Calculated properties

BaCuIn in P-6m2, hexagonal
functional: PBEsol
E_f: -0.17 eV per atom

Cd3SSeTe in P3m1
functional: r2SCAN
effective mass of electrons: 0.10 m0

WSTe in P-3m1, trigonal
functional: r²SCAN+rVV10+SOC
cell volume per atom: 21.7 Å³ per atom

MgZr₂Sn in P4/mmm, tetragonal
functional: r2SCAN
cell volume per atom: 21.7 Å³ per atom

wurtzite ZnSe in P63mc, +2% biaxial strain in the (11-20) plane
functional: GW (G0W0@HSE06)
computed band gap: 2.70 eV
measured: unstrained ZnSe (wurtzite, P63mc): band gap = 2.8 eV (0 K, direct)

CdZn₃Ge₂O₈ in R-3m, rhombohedral
functional: PBEsol
elastic stiffness constant C13: 134.1 GPa
elastic stiffness constant C33: 252.5 GPa
elastic stiffness constant C44: 52.72 GPa
isotropic Poisson ratio (VRH): 0.354
longitudinal wave speed cL in a polycrystal: 6.320 km/s
S-wave velocity of the polycrystalline material: 3.007 km/s

YNiSi in P4/nmm, tetragonal
functional: PBEsol
bulk elastic modulus: 105 GPa

Ba2RuInO6 in Fm-3m, +1% biaxial strain in the (111) plane
functional: AM05
remark: not the ground state
magnetic moment: 0.30 μB per atom

Ba₂HgO₂Br₂ in C2/m, monoclinic
functional: SevenNet-l3i5+D3(BJ) (machine-learned potential)
lowest q = 0 optical phonon frequency ν_opt (minus sign if imaginary): 60.61 cm^-1

HfAu2In in Fm-3m
functional: PBEsol
remark: doubtful
mean Fermi speed: 7.954 10⁵ m/s

strontium zirconium trioxide in R3c, rhombohedral
functional: r2SCAN
remark: doubtful; without LO-TO splitting
top zone-centre optical mode: 802 cm^-1

In2Al3Sb5 in R-3m
functional: MACE-MPA-0 (machine-learned potential)
lowest q = 0 optical phonon frequency ν_opt (minus sign if imaginary): 36.66 cm^-1

POF in Pna2₁, orthorhombic
functional: r²SCAN+D3(BJ)
remark: without LO-TO splitting
top zone-centre optical mode: 932 cm^-1

L21 MnNi₂Ga
functional: r2SCAN
remark: without LO-TO splitting
top zone-centre optical mode: 264 cm^-1

HfVW₂ in Cmmm, orthorhombic
functional: r2SCAN
room-temperature resistivity: 18.3 μΩ cm

MgSb₂C₂ in P-3m1, trigonal
functional: r2SCAN
calculated density: 5.362 g cm⁻³
mean NN distance: 2.271 Å
unit-cell parameter a: 3.315 Å
c-axis lattice parameter: 9.495 Å
mean Sb-site bond distance (CN = 4): 2.488 Å

AgBi₃O₆ in P2/m, monoclinic
functional: HSE06
E_f: -0.75 eV per atom

Ga₂Sc₂BN₅ in Imm2, orthorhombic, on the lattice of Ga2Al2BN5
functional: r2SCAN
lowest q = 0 optical phonon frequency ν_opt (minus sign if imaginary): -144.7 cm^-1

pyrophyllite dehydroxylate (Al₂Si₄O₁₁)
functional: TASK
computed smallest valence-to-conduction band gap at the same k-point: 7.088 eV

Mg₂In in Immm, orthorhombic
functional: HSE06
electronic DOS in a window of about ±0.2 eV centered on the Fermi energy: 0.309 states/eV per atom
mean Fermi speed: 12.11 10⁵ m/s
shear modulus (VRH average): 18.06 GPa
E_Hill: 47.45 GPa
isotropic Poisson ratio (VRH): 0.313
longitudinal wave speed cL in a polycrystal: 4.102 km/s

Li₂Mg₂AsP in P-4m2, tetragonal, 1 + 1 superlattice
functional: PBEsol
E_f: -0.75 eV per atom

TiHfSSe₃ in P3m1, trigonal
functional: BEEF-vdW
cell volume per atom: 25.1 Å³ per atom

BaSiF in R-3m, rhombohedral
functional: PBEsol
E_f: -2.11 eV per atom

BaHfF6 in R-3m
functional: PBEsol
effective mass of electrons: 0.80 m0